First-principles data

β-silicon nitride, cerium dopant on a silicon site
functional: HSE06
remark: less sure for a partly filled d or f shell; the carriers may be the host's own; a charge may not be stable; the host's gap may be too narrow; not checked against measurements
trap level Et − Ev (0/+): 0.13 eV
trap depth Ec − Et (0/+): 5.64 eV

Ti on N's site in free-standing monolayer h-BN
functional: dielectric-dependent range-separated hybrid r²SCAN
remark: the same atoms are lower as another defect; such values missed their lab check
trap level Et − Ev (+/2+): 0.69 eV
defect level ε(+2/+1) with respect to the vacuum level: -7.15 eV
trap level Et − Ev (0/+): 3.15 eV
defect level ε(+1/0) with respect to the vacuum level: -4.70 eV
trap level Et − Ev (−/0): 5.67 eV
defect level ε(0/-1) with respect to the vacuum level: -2.18 eV

wurtzite AlN (P63mc), C on N's site, net spin 0 μB at charge +3 and 1 μB at charge +2
functional: r²SCAN
remark: one charge is never the lowest (negative U); the spin is unsure; one charge would lose its carrier to a band; this method missed its lab check
trap level Et − Ev (2+/3+): -0.20 eV
trap depth Ec − Et (2+/3+): 5.11 eV

α-quartz silica (P3221), nitrogen dopant on an oxygen site, lowest-energy configuration for each charge state
functional: r²SCAN
remark: not checked against measurements
trap level Et − Ev (0/+): 0.53 eV
pressure coefficient of the energy separation from the VBM up to the (+1/0) level: -3 meV/GPa
pressure coefficient of the depth of the (+1/0) charge transition level below the conduction band edge: 96 meV/GPa

ordered Hf0.5Zr0.5O2 (Pc), fluorine dopant on an oxygen site, chemically ordered alloy, most stable configuration at every charge state
functional: DD-r²SCAN
remark: not checked against measurements
trap level Et − Ev (−/0): 5.83 eV
pressure coefficient of the energy separation from the VBM up to the (0/-1) level: 8 meV/GPa
pressure coefficient of the depth of the (0/-1) charge transition level below the conduction band edge: 5 meV/GPa

monoclinic HfO2 (P21/c), C on O's site, on the 4e site with 3 Hf + 1 O neighbours at a mean 2.19 Å
functional: r²SCAN with HSE06 band edges
remark: the host's gap may be too narrow
trap level Et − Ev (0/+): 2.88 eV
trap depth Ec − Et (0/+): 2.81 eV
trap level Et − Ev (−/0): 3.14 eV
trap depth Ec − Et (−/0): 2.54 eV
trap level Et − Ev (2−/−): 3.56 eV
trap depth Ec − Et (2−/−): 2.13 eV

Ta-for-Mo substitution in a freestanding 2H-phase MoTe2 monolayer
functional: HSE06
remark: such values missed their lab check
trap level Et − Ev (−/0): 0.50 eV
trap depth Ec − Et (−/0): 1.07 eV
defect level ε(0/-1) with respect to the vacuum level: -4.72 eV

zinc-blende Si0.5Ge0.5, vanadium in an interstitial position, ordered alloy, total magnetic moment 4 μB for q = +1 and 3 μB for q = 0, metastable configuration for q = 0
functional: r²SCAN
remark: a lower electronic state was found; this method missed its lab check
trap level Et − Ev (0/+): 0.75 eV
trap depth Ec − Et (0/+): 0.02 eV

carbon (Fd-3m), substitutional lead
functional: DD-RSH-CAM
remark: spin-orbit coupling matters here, and is left out; not converged with the cell's size
trap level Et − Ev (0/+): 0.45 eV
trap depth Ec − Et (0/+): 5.11 eV

diamond cubic silicon (Fd-3m), substitutional selenium, total magnetic moment 0 μB for q = +2 and 1 μB for q = +1
functional: r²SCAN
remark: this method missed its lab check
trap level Et − Ev (+/2+): 0.21 eV
trap depth Ec − Et (+/2+): 0.56 eV
measured: Si (Fd-3m): defect level below the conduction band 306.7 meV (for Se, double donor, 0/+, isolated, ground state 1s(A1)), defect level below the conduction band 306.6 meV, or 0.3066 eV (for Se, double donor, first donor level (0/+), optical ionization)

Al on S's site in free-standing monolayer 2H-WS2
functional: dielectric-dependent range-separated hybrid r²SCAN
remark: such values missed their lab check
trap level Et − Ev (2−/−): 2.98 eV
trap depth Ec − Et (2−/−): -0.06 eV
defect level ε(-1/-2) with respect to the vacuum level: -3.45 eV

titanium adatom on a free-standing trigonal-prismatic (2H) WTe2 monolayer
functional: dielectric-dependent range-separated hybrid r²SCAN
remark: the same atoms are lower as another defect; a charge is only barely stable; such values missed their lab check
trap level Et − Ev (0/+): 0.11 eV
trap depth Ec − Et (0/+): 1.79 eV
defect level ε(+1/0) with respect to the vacuum level: -5.09 eV

alpha-Al2O3 (R-3c), K on Al's site
functional: DD-RSH-CAM
remark: the host's gap may be too wide
trap level Et − Ev (2+/3+): 1.27 eV
trap depth Ec − Et (2+/3+): 8.71 eV
trap level Et − Ev (+/2+): 1.72 eV
trap depth Ec − Et (+/2+): 8.26 eV
trap level Et − Ev (0/+): 2.59 eV
trap depth Ec − Et (0/+): 7.39 eV

N₂ substituting for Se in freestanding monolayer 2H-WSe₂
functional: dielectric-dependent range-separated hybrid r²SCAN
remark: the same atoms are lower as another defect; such values missed their lab check
trap level Et − Ev (2−/−): 2.69 eV
trap depth Ec − Et (2−/−): -0.11 eV
defect level ε(-1/-2) with respect to the vacuum level: -3.08 eV

ordered Sc0.125Al0.875N (Cm), silicon in an interstitial position, ordered alloy
functional: r²SCAN with HSE06 band edges
remark: a lower state may be missing; not converged with the cell's size; the host's gap may be too narrow
trap level Et − Ev (2−/−): 4.29 eV
trap depth Ec − Et (2−/−): 1.06 eV

interstitial O inside the layer in free-standing monolayer 2H-MoSe2
functional: r²SCAN+rVV10
remark: such values missed their lab check
trap level Et − Ev (0/+): -0.26 eV
trap depth Ec − Et (0/+): 1.83 eV
defect level ε(+1/0) with respect to the vacuum level: -5.84 eV
trap level Et − Ev (−/0): 1.84 eV
trap depth Ec − Et (−/0): -0.27 eV
defect level ε(0/-1) with respect to the vacuum level: -3.74 eV